DFT results

Task: estimate the r2SCAN result for CaNd3Te4 (R-3m).
Answer: spectral bandwidth of optical hyperbolicity 0.00 eV, CIELAB chroma 14, L* 47, CIELAB red–green component 11, CIELAB yellow-blue coordinate b* -9 and smallest principal value of ħω_p 2.92 eV

Task: estimate the r²SCAN+rVV10 result for MnAlSi (P4/nmm).
Answer: formation energy -0.3 eV/atom

Q: What does r²SCAN+rVV10 give for KSrLa3Te10(114) (I4mm)?
A: The specific surface energy is 0.5 J/m^2.

Q: What does r2SCAN give for Ca3Y2As3 (P63/mcm)?
A: The volumetric mass density is 4.26 g cm⁻³, the E_hull (compound itself excluded from the hull) is 139 meV atom⁻¹, the cohesive energy is 4.09 eV/atom and the DOS(EF) is 0.62 per eV per atom.

Task: estimate the r2SCAN result for Ir3Si2 (R-3c).
Answer: bulk elastic modulus 235 GPa

Q: What does r2SCAN give for CaZn2Ga2P4 (R-3m)?
A: The magnetic moment is 0.0 μB per atom.

Q: What does r2SCAN give for silicon monotelluride (SiTe) (R3m)?
A: The mean atomic volume is 25 Å³/atom.

Q: What does r2SCAN give for Sr3Ti2Ge(BO3)6 (P-1)?
A: The magnetic moment is 0.0 μB per atom.

Q: What does phonons alone in PBEsol, with the spins held in order, at 300 K give for L10 FeNi (P4/mmm)?
A: The phonon-limited electrical resistivity at 300 K is 2.68 μΩ·cm and the electron mean free path due to electron-phonon scattering at 300 K is 47.9 nm.
Experimentally, FeNi (Fm-3m) has a resistivity of 45 μΩ cm.

Q: What does r2SCAN give for GaMo2ReO8 (Cm)?
A: The volumetric mass density is 7.54 g cm⁻³, the E_hull (compound itself excluded from the hull) is 16 meV atom⁻¹ and the cohesive energy is 5.67 eV/atom.

Q: What does G0W0 from r²SCAN, with spin-orbit coupling where it matters, averaged at 300 K, over all directions give for Hg3GeTe5 (C222_1) (start: r²SCAN, carriers: electrons)?
A: The G0W0 avg. electron mass m* is 0.09 mₑ.

Q: What does r2SCAN give for the (100) surface of Ti8NbGa2SbH3 (P4/mmm)?
A: The specific surface energy is 1.7 J/m^2.